Crystal, Space group, Case, Theory, Result
Ba4Ag2O, P21/m, "(100) surface, 14.6 Å film", r2SCAN+rVV10, workfunction 2.32 eV
Co₃Cu, P6̄m2, "Pd substituting for Cu, 25% Pd", r2SCAN+rVV10, density of states within about 0.4 eV of the Fermi energy 0.723 states/eV per atom; electron spin polarization in an energy window around EF -61.94 %; net spin magnetization integrated over the cell 21.59 Bohr magnetons; maximum local spin moment 1.973 Bohr magnetons